Computed values

Within HSE06 on r²SCAN geometries, the recoil ejection of GeHSiF3 from the surface of (100)-oriented Si0.5Ge0.5 (2×1 reconstruction, starting termination of one H per dimer atom, subsequent HF uptake of 3.3 nm⁻²) (surface-normal impulse toward the vacuum on all of GeHSiF3, linked to the slab by 2 Ge–Ge bonds, its Ge located 3.13 Å below the uppermost atom, 1.22 nm² cell at 0 K) (remark: not checked against measurements) is found to have an energy to remove a neutral GeHSiF3 fragment to infinity without any relaxation of 4.14 eV.
The reaction B-N + H2S → B-SH + H-N of one molecule with one B-N bond in amorphous sp²-bonded BN (at one 1.51 Å bond picked as typical, with the attacked B bonded to 3 N, and the leaving N to 3 B at angles of 102° and 125° to the bond, with the molecule beside it, before it reacts) was studied in r²SCAN+rVV10 (remark: the glass is a bond-switching model), where its Bader charge on B at the site of attack equals 2.27 e, its AIM charge on the departing nitrogen atom equals -2.25 e, its q_Bader(S of the molecule) equals 0.04 e and its Bader charge of the transferred hydrogen equals 0.02 e.
the first transition state in the aqueous cleavage of the Si-N bond of Si(NH2)(OH)2-N(SiH3)2 (a cluster model of silicon nitride) by HO2⁻ (keeping its O-O bond) (3 further explicit waters, etchant at 1 mol/L, associative path; at this point: Si-O forms) was studied in ωB97M-V/SMD//B3LYP-D4, where its Wiberg index of the scissile Si–N bond to the leaving group equals 0.66, its intrinsic atomic orbital (IAO) charge on the Si center equals 1.80 e, its IAO atomic charge on the departing N atom equals -1.33 e and its forming-bond Si–O Wiberg index equals 0.19.
Within RPBE, an O vacancy near the interface of Si4O5N2 on Si(001) (0.8 Å into the amorphous Si4O5N2 from interface 1, total charge 0, reaction: among the atoms of Si-Si + HF, a step that breaks F-H and forms Si-F and Si-H) (remark: one path at one site in one model; an end point may not be fully relaxed; may include a change elsewhere in the stack; not checked against measurements) is found to have an energy of the initial state with respect to the neutral site plus free HF of 0.95 eV.
Within r²SCAN ΔSCF on r²SCAN+rVV10 geometries, a C atom (in C2H4; bonded to 2 H and C, and to Rh of the surface; one of 2 alike) of the adsorbed product of the step Et* → CH2=CH2* + H* (earlier: Et is adsorbed alone) on adsorbate-free Rh(111) (coverage = 1.01/nm2) (remark: the product may have lower forms) is found to have an E_B(C 1s) (E_F = 0, calibrated to one experimental line) of 283.75 eV.
Ga-vacancy defect near the interface of a pseudomorphically strained Al0.5Ga0.5N epilayer on GaN(0001) (1.0 Å into the GaN from interface 1 (Ga-face (0001) GaN against Al0.5Ga0.5N), site bonded to 4 N) was studied in hybrid DFT (HSE06) (remark: one site in one model; the defect moves or rebonds away from this site), where its integrated spin density in charge state +2 equals 1 Bohr magnetons, its shortest N-N distance across the vacancy in charge state +2 equals 1.42 angstrom and its maximum Hirshfeld spin moment on a single atom (N), charge state +2 equals 0.43 Bohr magnetons.
A C atom (in C2H6Al; bonded to 3 H and Al, and to Cu of the surface) of the adsorbed product of the step AlMe3 → AlMe2* + Me* on bare Cu(110) (coverage 0.93 per nm²) was studied in r²SCAN ΔSCF on r²SCAN+rVV10 geometries (remark: not checked against measurements; the product may have lower forms), where its ΔBE(C 1s) vs. C bonded to 3 H and Al in AlMe3(g) (adsorbate-free surface work function added) equals -1.30 eV, its initial-state part of the C 1s shift (relative to C bonded to 3 H and Al in gaseous AlMe3, after adding the adsorbate-free surface's work function) equals 1.43 eV and its final-state (screening) part of the C 1s shift (relative to C bonded to 3 H and Al in gaseous AlMe3, after adding the adsorbate-free surface's work function) equals -2.73 eV.
the acid hydrolysis of the Si–F bond in Si(SiH3)3–F (a cluster model of halogen-etched silicon) by H3O⁺ in aqueous solution (6 extra explicit H2O, [etchant] = 1 M, direct route, no adduct) was studied in ωB97M-V/SMD//B3LYP-D4 (remark: this method missed its lab check; probably too high, as the hydronium must stay beside the bond), where its Gibbs energy change ΔG for forming the prereaction complex from the separated reactants at 25 °C equals 31.6 kJ/mol, its Gibbs free energy of the transition state (Si–O formation, Si–F cleavage, 2 H transfers) relative to the separated reactants at 25 °C equals 58.1 kJ/mol and its ΔG(separated reactants → product complex) at 25 °C equals 47.5 kJ/mol.
Within r²SCAN on r²SCAN+rVV10 geometries, a surface Hf atom (bonded to 6 O, and to N of the adsorbate; 1.5 Å below the adsorbate-free surface's top heavy atom; one of 2 alike) beside the adsorbed product of the step O-Hf(NEtMe)3* + O → O-Hf(NEtMe)2(NMeCHMe)* + OH (earlier: Hf(NEtMe)4 binds at O-H and loses NEtMe as HNEtMe) on (-111)-oriented monoclinic HfO2 after surface hydroxylation (2.3 × 10¹⁴ terminal and 2.3 × 10¹⁴ bridging OH groups/cm²) (coverage = 0.76/nm2) (remark: the product may have lower forms) is found to have an initial-state Bader charge of Hf (no core hole) of 2.65 e and a Hf local magnetic moment (spin part, ground state) of 0.00 Bohr magnetons.
the splitting of the Si–N linkage of Si(OSiH3)2(NH2)-NHSiH3 (a molecular model of silicon oxynitride) by the H2F3⁻ anion in aqueous media (microsolvated by 3 extra waters, 1 mol/L etchant, associative route) was studied in LC-ωPBE-D3(BJ)/SMD//B3LYP-D4 (remark: this method missed its lab check; in ωB97M-V/SMD it lies below a neighboring minimum, so is no barrier from that side), where its Gibbs free energy of the second transition state (H transfer) relative to the separated reactants at 25 °C equals -15.9 kJ/mol.
N incorporated on the O sublattice in HfZrO4 (hafnium zirconate) [Pc] (at an O site coordinated by 2 Hf and 1 Zr (mean distance 2.11 Å), magnetic moment 0 μB in charge state +1 and 1 μB in charge state 0) was studied in DFT (r2SCAN) (remark: one charge is never the lowest (negative U); this method missed its lab check), where its (+1/0) defect level above the top of the valence band equals 0.90 eV and its (+1/0) defect level below the bottom of the conduction band equals 3.57 eV.
Within harmonic transition-state theory on rev-vdW-DF2, the reaction Al(N(CH3)2)(dmap)* → Al(dmap)* + N(CH3)2* on Al/Cu-terminated θ-CuAl2(101) (dmap: 1-dimethylamino-2-propoxide) (remark: this method missed its lab check on barriers) is found to have a log10(k_f/s⁻¹) at 200 °C of 4.8, a log10(k_f/s⁻¹) at 300 °C of 6.5, a log10(k_f/s⁻¹) at 400 °C of 7.7 and a log10 of the site-normalized backward rate constant in s⁻¹ at unit coverages, 300 °C of 6.2.
Within DFT (r2SCAN), a Zn atom (neighbours O at 1.97, 1.99, 2.27 and 2.29 Å; H at 1.64 Å; nearest metal Ga at 2.87 Å; 1.64 Å from the defect) at interstitial H (charge -1; as H on metal; nearest metals Zn at 1.6 Å, Zn at 1.7 Å, In at 2.9 Å, In at 2.9 Å and Zn at 3.0 Å) in amorphous In-Ga-Zn-O (In:Ga:Zn = 1:1:4) (remark: such values missed their lab check; a learned potential made the glass; usually not the lowest form at this charge; the sign means little, as η is near 1) is found to have a nuclear quadrupole coupling constant C_Q of ⁶⁷Zn of -20.9 MHz and a quadrupolar asymmetry of 0.96.
Within DFT (r2SCAN), Ga at the Σ5 (210)[001] symmetric tilt grain boundary in bcc Mo (one solute atom per 0.89 nm²) (remark: only its sign was checked against measurements) is found to have a Δ(2γ_int) per solute atom in the Rice-Wang model, solute at its most stable site on either fracture surface (negative = embrittling) of -1.16 eV and a change in work of separation per unit area (solute at its most stable site on either fracture surface) of -0.21 J/m2.
Within r²SCAN ΔSCF on r²SCAN+rVV10 geometries, an O atom (in C6H19N3OTa; bonded to H and Ta; accepting an H bond from O, donating an H bond to O) of the adsorbed product of the step O-Ta(NMe2)4* + H2O → O-Ta(NMe2)3(OH)* + HNMe2 (earlier: Ta(NMe2)5 binds at O-H and loses NMe2 as HNMe2) on OH-terminated amorphous Ta2O5 (4.7 OH nm⁻²) (coverage = 0.79/nm2) (remark: its lab check passed, but had no case like this; one small patch, and a learned potential made the glass; the surface is metastable, as it has a lower form; the product may have lower forms) is found to have an O 1s core ionization energy (relative to the vacuum level of the surface with no adsorbate, calibrated using one experimental peak) of 535.98 eV, an O 1s binding energy shift relative to the substrate peak of 0.75 eV, an O 1s core-level shift excluding final-state screening, relative to the same line of the substrate of -0.25 eV and an O 1s final-state shift vs. the substrate line of 1.00 eV.
A gain peak (mostly the symmetric N-H stretch of weakly hydrogen-bonded NH2 bonded to Si) in the infrared difference spectrum (after less before, reacting groups only, field normal to the surface, 20 cm-1 line width) of the step N-H* + SiMe3Cl → N-SiMe3* + HCl on β-Si3N4(0001) functionalized with NH2 at 6.0/nm² and NH at 6.0/nm² (cell area 1.5 nm²) was studied in r²SCAN+rVV10 (remark: such values missed their lab check in r2SCAN+rVV10; the product may have lower forms), where its band position (harmonic approximation) equals 3515 1/cm.
Within binary-encounter-Bethe (BEB) theory on G0W0 levels//ωB97X-D3(BJ), gaseous Cu(acac)(thf) (name: (acetylacetonato)(tetrahydrofuran)copper) (remark: not checked against measurements) is found to have a total electron ionization cross section at 8 eV of 0.134 Å², a total electron ionization cross section at 10 eV of 0.898 Å², a total electron ionization cross section at 12 eV of 1.98 Å², a total electron ionization cross section at 15 eV of 4.82 Å², a total electron ionization cross section at 20 eV of 11.4 Å² and a total electron ionization cross section at 30 eV of 21.6 Å².
Within PBE0-D3(BJ) on r²SCAN+rVV10 geometries, the reaction Si-O + NH3 → Si-NH2 + H-O of one molecule with one Si-O bond in amorphous CaMgSi2O6 (at one 1.7 Å bond picked for a low transition state, with the attacked Si bonded to 5 O, and the leaving O to 2 Si at an angle of 126° to the bond) (remark: barely checked against measurements; a learned potential made the glass; other bonds change too; probably about 0.2 eV too low, to judge by coupled cluster on molecules; the search is unsure in glasses with a metal; includes the molecule's move from another atom, where it may react more easily) is found to have a barrier to reaction from the molecule's energetically most favourable state beside the bond of 0.66 eV.
A C atom (bonded to H and 2 C) of intact adsorbed hexafluoroacetylacetone (enol) on hydroxylated wurtzite ZnO(0001) surface with 5.6 OH per nm² in bridge sites (coverage = 0.92/nm2) was studied in r²SCAN ΔSCF on r²SCAN+rVV10 geometries (remark: its lab check passed, but had no case like this; the slab has an unscreened polarization field; the slab's own field lowers the top's lines by roughly 0.2 eV against the substrate's; a bond of the surface opens), where its C 1s core ionization energy (relative to the vacuum level of the surface with no adsorbate, calibrated using one experimental peak) equals 287.36 eV.
the short-circuited Mo(110)/Pca2_1-ZrO2(001)/Mo(110) heterostructure (8 cation planes thick, bcc Mo strained to fit the film, abrupt single-domain model, polarization counted from cubic fluorite, with 1 O removed for each outermost cation at its top interface, polarized away from the top interface) was studied in TASK on r²SCAN+rVV10 geometries (remark: not checked against measurements), where its top-interface CBO shift from the stoichiometric-interface value equals -0.24 eV.
Within DFT (r2SCAN), Si-substituted cubic BN (F-43m) ([Si] = 5.3×10²¹ cm⁻³, 6.25% of B sites) (periodically doped with neutral impurities, r2SCAN cell parameters from before doping, excluding SOC) (remark: not checked against measurements; the Fermi level is uncertain) is found to have a Fermi level position with respect to the conduction band edge (E_F − E_c) of 1.175 eV.
the reaction Ru(CH3C(O)CHC(CH2)O)(acac)2* → Ru(acac)2* + CH3C(O)CHC(CH2)O* on Al/Ru-terminated RuAl(110) (acac: acetylacetonate) was studied in r²SCAN+rVV10//rev-vdW-DF2 (remark: the same calculation in rev-vdW-DF2 missed its lab check; a much lower path may exist; the saddle is mainly another motion than the bond's breaking; the slab's lower magnetic state isn't used), where its activation energy from the adsorbed reactant equals 1.16 eV.
the reaction of WH(CH3)5 with H2 to form WH2(CH3)4 and CH4 in the gas phase was studied in PW6B95-D3(BJ)//ωB97X-D3(BJ) (remark: the same calculation in ωB97M-V missed its lab check on transition metals' reaction enthalpies), where its enthalpy change of the reaction at 298 K equals -66.0 kJ/mol.
Within DFT (r2SCAN), an O atom (bonded to 3 In and 1 Ga; 3.79 Å from the defect) (the lower in coupling of 2 such) at interstitial H (charge +1; as a hydroxyl; nearest metals In at 2.5 Å, In at 2.6 Å, In at 2.8 Å, Ga at 2.8 Å and In at 3.1 Å) in amorphous indium gallium oxide with an atomic In:Ga ratio of 2:1 (remark: such values missed their lab check; a learned potential made the glass; the sign means little, as η is near 1) is found to have a ¹⁷O quadrupolar coupling constant C_Q of -1.80 MHz and a quadrupolar asymmetry of 0.90.